{"compound": "(101) face of α-cristobalite (SiO₂) bearing 4.9 single silanols (≡Si–OH) per square nanometre", "system": "reaction O-H* + BH3 → O-BH2* + H2 (first ligand exchange), lateral cell size 1.63 nm²", "method": "transition-state theory on HSE06-D3(BJ)//r2SCAN+rVV10 with a ωB97M-V cluster correction", "remark": "r2SCAN+rVV10 missed its lab check on barriers", "log10 of the rate constant of crossing the barrier in s⁻¹ (from the adsorbed state, 300 °C)": 3.4, "log10 of the rate constant of crossing the barrier in s⁻¹ (from the adsorbed state, 400 °C)": 4.6}
{"compound": "amorphous Ga₂O₃ (a-Ga₂O₃)", "system": "Ga atom (bonded to 5 O; 4.00 Å from the defect) at interstitial H (charge +1; as a hydroxyl; nearest metals Ga at 2.4 Å, Ga at 2.5 Å, Ga at 2.7 Å, Ga at 3.0 Å and Ga at 3.5 Å)", "method": "HSE06 on r2SCAN geometries", "remark": "such values missed their lab check; a learned potential made the glass; includes a lasting rearrangement of the glass", "quadrupole coupling C_Q of ⁷¹Ga [MHz]": -23.0}
{"compound": "the gas-phase ligand exchange Cu(P(CH3)3)Cp + Al(CH3)3 → Cu(P(CH3)3)(CH3) + Al(CH3)2Cp", "method": "r2SCAN-D4//ωB97X-D3(BJ)", "remark": "not checked against measurements", "transition-state enthalpy at 298 K (relative to the separated reactants, singlet path, step 1 of 2) [kJ/mol]": -30.6}
{"compound": "amorphous indium zinc oxide with an atomic In:Zn ratio of 1:1", "system": "O atom (bonded to 1 In and 2 Zn; to 2 In and 2 Zn without the defect; 3.12 Å from the defect) at an O vacancy holding one H (charge +1; as H on metal; the missing O was bonded to 1 In and 2 Zn; nearest metals Zn at 1.8 Å, Zn at 1.9 Å, In at 2.4 Å, In at 3.4 Å and Zn at 3.5 Å)", "method": "LAK on r2SCAN geometries", "remark": "such values missed their lab check; a learned potential made the glass", "quadrupole coupling C_Q of ¹⁷O [MHz]": 4.08}
{"compound": "reaction Rh(EtCp)(cod)* → Rh(cod)* + (EtCp)* on Rh(211) precovered with 7.9 O per nm²", "system": "1.78 nm² cell, cod: 1,5-cyclooctadiene", "method": "harmonic transition-state theory on r2SCAN+rVV10//rev-vdW-DF2", "remark": "the same calculation in rev-vdW-DF2 missed its lab check on clean surfaces' barriers; any barrier to entering the layer is left out; the slab's lower magnetic state isn't used; may be too fast, as any rise to the separated fragments isn't counted", "log10 of the reaction probability per collision from the gas (300 °C, if the layer doesn't block it)": 0.0}
{"compound": "Y2O3", "space_group": "Ia-3", "system": "bixbyite-type structure, in tension along [110], other stresses relaxed", "method": "PBEsol", "true tensile stress (at 15% tensile strain) [GPa]": 18.3, "true tensile stress (at 17.5% tensile strain) [GPa]": 18.6, "true tensile stress (at 18.8% tensile strain) [GPa]": 18.4, "true tensile stress (at 20% tensile strain) [GPa]": 17.9}
{"compound": "amorphous gallium zinc oxide with an atomic Ga:Zn ratio of 1:1", "system": "H atom (of a hydroxyl; nearest O at 0.977 and 1.74 Å; its O has Zn at 1.92 Å (which has 3 O), Zn at 1.96 Å (4 O), Zn at 2.38 Å (6 O)) at interstitial H (charge -1; as a hydroxyl; nearest metals Zn at 2.4 Å, Zn at 2.5 Å, Ga at 2.6 Å, Ga at 2.7 Å and Zn at 2.7 Å)", "method": "r2SCAN", "remark": "such values missed their lab check, which had only other elements; a learned potential made the glass; metals trap two of the electrons; includes a lasting rearrangement of the glass", "quadrupole coupling C_Q of ²H [MHz]": 0.248, "field-gradient asymmetry η": 0.04}
{"compound": "InGaZnO4 (R3m) with Nb on 4% of the Ga sites (4.9×10²⁰ cm⁻³)", "system": "crystal with Ga and Zn in separate layers, periodic array of neutral dopants, at the undoped r2SCAN lattice, site symmetry m, no spin-orbit coupling", "method": "TASK on r2SCAN geometries", "remark": "the same calculation in HSE06 missed its lab check", "rise of the absorption edge (undoped host with as many electrons in rigid bands) [eV]": 1.058, "optical effective mass (undoped host with as many electrons in rigid bands) [m_e]": 0.424, "unscreened plasma energy (undoped host with as many electrons in rigid bands) [eV]": 1.79}
{"compound": "bare Co(0001)", "system": "ordered monolayer of the thiol C6H5F9S (R-SH → RS* + ½ H2, R = 1H,1H,2H,2H-perfluorohexyl), 2.72 molecules per nm², 1 per cell", "method": "rev-vdW-DF2", "remark": "this kind of calculation missed its lab check; such changes were mostly too negative", "change in work function on coating [eV]": -0.84}
{"compound": "amorphous In-Ga-Zn-O (In:Ga:Zn = 5:1:6)", "system": "O atom (neighbours Zn at 1.96 Å (which has 4 O), Zn at 2.02 Å (4 O), Zn at 2.08 Å (3 O), In at 2.26 Å (6 O); 2.35 Å from the defect) at an O vacancy (charge 0; the missing O was bonded to 4 Zn; nearest metals Zn at 1.6 Å, Zn at 1.6 Å, Zn at 1.7 Å, Zn at 2.1 Å and Ga at 3.5 Å)", "method": "r2SCAN", "remark": "not checked against measurements; a learned potential made the glass; with the core hole its sign may differ", "initial-state O 1s binding-energy shift (relative to its element's mean in the defect-free film) [eV]": 0.26, "initial-state O 1s binding-energy shift (relative to the same atom without the defect) [eV]": 0.39}
{"compound": "amorphous Ga-Zn oxide (Ga:Zn = 1:5)", "system": "O atom (bonded to 4 Zn; 3.86 Å from the defect) at an O vacancy holding one H (charge +1; as H on metal; the missing O was bonded to 5 Zn; nearest metals Zn at 2.1 Å, Zn at 2.1 Å, Zn at 2.4 Å, Zn at 2.4 Å and Zn at 2.8 Å)", "method": "r2SCAN", "remark": "such values missed their lab check; a learned potential made the glass", "quadrupole coupling C_Q of ¹⁷O [MHz]": 2.46, "field-gradient asymmetry η": 0.58}
{"compound": "trigonal Al₃Pt₂", "space_group": "#164", "system": "unsupported (0001) film with a thickness of 0.52 nm, made, slab of 5 atomic planes cleaved to leave Al 0.97 Å above the underlying Pt plane on each face, conduction along [112̄0] at 300 K", "method": "RPBE on rescaled r2SCAN geometries", "remark": "not checked against measurements", "ballistic conductance per width [G₀/nm]": 4.39, "ballistic conductance per cross-sectional area [×10¹⁵ S/m²]": 0.646, "ratio to the bulk's ballistic conductance per area": 1.36, "ratio to the bulk's conductivity (at the same constant relaxation time)": 1.17}
{"compound": "calcium-doped wurtzite ZnO (25% of cation sites)", "system": "(0001) thin film, -1% epitaxial strain, one Zn₃₆Ca₁₂O₄₈ SQS supercell, lowest unconstrained path found for ferroelectric switching of 48 f.u.", "method": "HSE06 on r2SCAN+rVV10 geometries", "remark": "not checked against measurements", "switching barrier [meV per formula unit]": 37.3}
{"compound": "reaction Rh(CH2CHCH2)(CO)2* → Rh(CH2CCH2)(CO)2* + H* on Si-terminated MnP-type RhSi(011) (axes b < a < c) precovered with 3.8 CH2CHCH2 per nm²", "system": "lateral cell area: 1.58 nm²", "method": "r2SCAN+rVV10//rev-vdW-DF2", "remark": "the same calculation in rev-vdW-DF2 missed its lab check on clean surfaces' barriers; the layer has a lower arrangement that the search missed; the surface itself rearranges; the barrier may be too low, as DFT didn't follow the whole path; any barrier to entering the layer is left out", "energy of the transition state relative to the gas-phase reactant [eV]": -0.50}
{"compound": "a single Al adatom at a B step (with a triangular microfacet) of Pt(111)", "method": "transition-state theory on r2SCAN+rVV10 with PBEsol's prefactor", "remark": "this method missed its lab check on barriers; the slab's magnetism may be an artefact; the prefactor is assumed, and may be tenfold off", "rate per path of descending the step by exchange (25 °C) [s⁻¹]": 1.1e+07, "rate per path of descending the step by exchange (100 °C) [s⁻¹]": 1.4e+08, "rate per path of descending the step by exchange (250 °C) [s⁻¹]": 2.8e+09, "rate per path of descending the step by exchange (400 °C) [s⁻¹]": 1.4e+10}
{"compound": "O-vacancy defect near the SiO₂/Si₀.₂₅Ge₀.₇₅(001) interface, Si₀.₂₅Ge₀.₇₅ strain-free", "system": "interface 1, depth 0.3 Å into a-SiO₂, 2 silicon neighbors", "method": "r2SCAN", "remark": "one site in one model; shallow levels aren't counted", "stable charge across the gap of Si0.25Ge0.75 [e]": 0.00}
{"compound": "(101̄0) face of beta-Si₃N₄ bearing 4.5 NH₂ and 4.5 NH species per square nanometre", "system": "O atom (in C5H7O2, which has no bond to the surface; bonded to C; accepting 3 H bonds from N; one of 2 alike) of reacted acetylacetone (enol) (split into C5H7O2 (with no bond to the surface) and H (on N)), coverage 0.76 × 10¹⁴ cm⁻²", "method": "PBEsol ΔSCF on r2SCAN+rVV10 geometries", "remark": "not checked against measurements; other products may be lower", "core-level O 1s binding-energy shift (relative to O bonded to C in gaseous Hacac) [eV]": -2.35}
{"compound": "amorphous gallium zinc oxide with an atomic Ga:Zn ratio of 5:1", "system": "Ga atom (bonded to 4 O; 2.47 Å from the defect) at interstitial H (charge -1; as a hydroxyl; nearest metals Ga at 2.5 Å, Zn at 2.5 Å, Ga at 2.6 Å, Ga at 2.7 Å and Ga at 2.9 Å)", "method": "HSE06 on r2SCAN geometries", "remark": "such values missed their lab check; a learned potential made the glass; metals trap two of the electrons", "quadrupole coupling C_Q of ⁷¹Ga [MHz]": -26.1}
{"compound": "amorphous In-Ga-Zn-O (In:Ga:Zn = 2:1:2)", "system": "O atom (bonded to 3 In and 1 Zn; 2.73 Å from the defect) at an O vacancy holding one H (charge +1; as H on metal; the missing O was bonded to 2 In and 1 Zn; nearest metals In at 2.0 Å, Zn at 2.1 Å, In at 2.1 Å, Zn at 2.9 Å and Ga at 3.6 Å)", "method": "r2SCAN", "remark": "not checked against measurements; a learned potential made the glass; without the cell's charged background, about 0.2 eV higher per unit of positive charge; with the core hole its sign may differ", "initial-state O 1s binding-energy shift (relative to its element's mean in the defect-free film) [eV]": 0.34, "initial-state O 1s binding-energy shift (relative to the same atom without the defect) [eV]": 0.18}
{"compound": "H-terminated Ge(111) with one H per top-layer Ge atom", "system": "reaction Ge-H* + WF6 → Ge-WF5* + HF (ligand exchange on a hydrogen-ended surface), lateral cell area of 1.25 nm²", "method": "r2SCAN+rVV10", "remark": "not checked against measurements", "adsorption energy before reaction (negative if bound) [eV]": -0.25, "reaction energy (from the separated reactants to the separated products) [eV]": 0.91, "reaction energy (from the separated reactants to the adsorbed products, before desorption) [eV]": 0.73, "desorption energy of the gaseous product [eV]": 0.18}
{"compound": "Ca-Ti co-doped wurtzite AlN with 8.33% Ca and 8.33% Ti on the cation sites", "system": "-2% biaxially strained (0001) film, disorder represented by a single Al₄₀Ca₄Ti₄N₄₈ SQS, concerted polarization flip through the flat-layered hexagonal structure", "method": "LDA", "remark": "the same calculation in r2SCAN+rVV10 missed its lab check; real films switch at far lower fields", "intrinsic coercive field from the path's steepest slope (forward) [MV/cm]": 39.7, "intrinsic coercive field from the path's steepest slope (backward) [MV/cm]": 38.7}
{"compound": "gallium arsenide", "system": "C atom occupying an As lattice site paired with Ga on the As site, charge-state-specific ground-state geometry", "method": "HSE06", "remark": "the spin is unsure; it may have changed its form", "change in formation energy at -2% biaxial strain in the (001) plane in the most favourable orientation (charge +1, Fermi level at the valence band top) [meV]": -248}
{"compound": "amorphous In-Ga-Zn oxide (In:Ga:Zn = 4:1:1)", "system": "O atom (neighbours In at 2.02 Å (which has 5 O), In at 2.13 Å (5 O), In at 2.15 Å (5 O); 3.08 Å from the defect) at interstitial H (charge -1; as H on metal; nearest metals Zn at 1.8 Å, In at 1.8 Å, Zn at 3.2 Å, Ga at 3.4 Å and Ga at 3.7 Å)", "method": "LAK on r2SCAN geometries", "remark": "such values missed their lab check; a learned potential made the glass; usually not the lowest form at this charge; includes a lasting rearrangement of the glass", "quadrupole coupling C_Q of ¹⁷O [MHz]": 5.14, "field-gradient asymmetry η": 0.38}
{"compound": "bare Ir(111)", "system": "band of the antisymmetric Si-F stretch of F bonded to Si (the higher in wavenumber of 2 such; one mode per cell) at the reacting site before the step F* + SiF3* → SiF4 (earlier: SiF4 dissociates at its bond to F), 1.0 nm² cell", "method": "PBEsol", "remark": "such values missed their lab check in r2SCAN+rVV10", "harmonic wavenumber [cm-1]": 909}
{"compound": "the reaction SiF2N(CH3)2* → N(CH3)2* + SiF2* on Ni/Si-terminated NiSi(010) (axes b < a < c)", "method": "RPBE//rev-vdW-DF2", "remark": "not checked against measurements", "reaction energy (each species adsorbed separately) [eV]": 0.00}
{"compound": "wurtzite beryllium oxide", "system": "Ag interstitial defect", "method": "r2SCAN", "remark": "the guest may have taken a host atom's site", "distance from the Ag atom to its nearest neighbour, O (charge 0) [Å]": 2.02, "distance from the Ag atom to its nearest neighbour, O (charge -1) [Å]": 2.02}
{"compound": "Cl loss from adsorbed AlCl₃ to give AlCl₂* and Cl* on the Al/Rh termination of RhAl(110) after preadsorption of 3.0 CH₂CHCH₂/nm²", "system": "lateral cell area: 1.01 nm²", "method": "rev-vdW-DF2", "remark": "this method missed its lab check on clean surfaces' barriers", "activation barrier from the adsorbed reactant [eV]": 0.74, "energy of the transition state relative to the gas-phase reactant [eV]": -1.56}
{"compound": "cubic hafnium carbide", "space_group": "#225", "system": "migration of the Ga interstitial", "method": "r2SCAN", "Bader charge of Ga (at the transition state) [e]": 0.56, "magnetic moment of Ga (at the transition state) [μB]": 0, "relaxation volume (at the transition state) [Å³]": 21.6, "shortest Ga-C distance (at the transition state) [Å]": 1.84, "shortest Ga-Hf distance (at the transition state) [Å]": 2.24}
{"compound": "amorphous indium zinc oxide with an atomic In:Zn ratio of 5:1", "system": "O atom (bonded to 2 In and 2 Zn; 2.72 Å from the defect) at an O vacancy holding one H (charge +1; as H on metal; the missing O was bonded to 2 In and 2 Zn; nearest metals Zn at 1.9 Å, In at 2.2 Å, In at 2.3 Å, Zn at 2.7 Å and In at 3.8 Å)", "method": "HSE06 on r2SCAN geometries", "remark": "such values missed their lab check; a learned potential made the glass; the sign means little, as η is near 1", "quadrupole coupling C_Q of ¹⁷O [MHz]": 0.98}
{"compound": "zinc telluride", "system": "Te vacancy, spin magnetic moments of 0 and 1 μB in charge states +2 and +1, respectively", "method": "HISS", "remark": "one charge is never the lowest (negative U); one vibration describes it poorly; such barriers missed their lab check, and real ones can be far lower", "Marcus capture barrier (hole capture at charge +1) [eV]": 0.33}
{"compound": "rutile (titanium dioxide)", "system": "Cr atom occupying a Ti lattice site, charge +1, spin 1/2, about C1 symmetry, nucleus: Cr with 6 O at 1.62 to 2.25 Å, part of the defect and with the most spin", "method": "PBEsol on HSE06 geometries", "remark": "not checked against measurements", "quadrupole coupling eQVzz/h of ⁵³Cr [MHz]": -33.1}
{"compound": "HfF(ads) → Hf(ads) + F(ads) on Si-terminated HfSi(210) in the b < c < a axis setting", "method": "r2SCAN+rVV10//rev-vdW-DF2", "remark": "this method puts whole depositions too far uphill", "reaction energy (each species adsorbed separately) [eV]": 1.10}